DFT results

Q: What does PBEsol give for ILi2O6Y in R-3, #148 (under 8 GPa pressure)?
A: The εs is 12.8.

Task: estimate the r2SCAN+rVV10+SOC result for CaGa3Al in I4mm.
Answer: calculated energy band gap 0.00 eV